We ran r2SCAN on molybdenum manganese boride (Mo₃MnB₄) (space group Pmm2, no. 25) and found that its NN B–B separation is 1.83 Å, its Mn–B nearest-neighbor distance is 2.22 Å and its Mo–B nearest-neighbor distance is 2.29 Å. We ran r2SCAN on scandium titanium zinc nitride (Sc₂TiZnN) (space group P4/mmm, no. 123) and found that its Ti–N nearest-neighbor distance is 2.07 Å, its Sc–N nearest-neighbor distance is 2.18 Å and its Sc–Zn nearest-neighbor distance is 3.00 Å.